First-principles data

[r2SCAN] CuVO₃ [Im3̄]: local magnetic moment on V = -0.53 μ_B, local magnetic moment on O = 0.10 μ_B
[r2SCAN] Sc6PtSn2 [P-62m]: local magnetic moment on Pt = 0.07 μ_B, local magnetic moment on Sn = -0.05 μ_B
[r2SCAN] Fe8Sn2B3 [Pmmn]: local magnetic moment on Sn = -0.06 μ_B
[r2SCAN] double perovskite La₂CuRhO₆: local magnetic moment on Cu = 0.79 μ_B, local magnetic moment on Rh = 0.37 μ_B
[r²SCAN+U] Sr₂FeAmO₆ [Fm3̄m]: local magnetic moment on Fe = 3.86 μ_B, local magnetic moment on Am = 4.12 μ_B
[r²SCAN+U] TlSrNpBr6 [P-31c]: local magnetic moment on Np = 3.78 μ_B
[r²SCAN+U] Mg₄Mo₂O₉ [C2/c]: local magnetic moment on Mo = 0.49 μ_B
[r2SCAN] Eu₂ZnN₂ [I4/mmm]: local magnetic moment on Eu = 6.45 μ_B, local magnetic moment on N = -0.10 μ_B
[r2SCAN] EuAgAs [P6₃/mmc]: local magnetic moment on Eu = 6.89 μ_B, local magnetic moment on As = -0.06 μ_B
[r²SCAN+U] LiUCl₅ [C2/c]: local magnetic moment on U = 1.87 μ_B
[r2SCAN] Pb₄CmF₁₁ [R3m]: magnetic moment per Cm site = 6.51 μ_B
[r2SCAN] Yb₂O₂(SO₄) [C2/c]: local magnetic moment on Yb = 0.92 μ_B